We ran r2SCAN+rVV10 on cubic Ag₃NbSe₄ (space group I-43m) and found that its ρ_calc is 7.09 g/cm³ and its E_coh per atom is 3.69 eV per atom.